{"compound": "the reaction NH2CH2CH2NH* → NH2CH2CH2N* + H* on Al/Ni-terminated NiAl(110)", "method": "harmonic transition-state theory on rev-vdW-DF2", "remark": "this method missed its lab check on barriers", "log10(k_1/s⁻¹), forward step, T = 200 °C": 4.7, "log10(k_1/s⁻¹), forward step, T = 300 °C": 6.2, "log10(k_1/s⁻¹), forward step, T = 400 °C": 7.3, "300 °C reverse rate constant per site at unit coverages, log10(k/s⁻¹)": 2.9}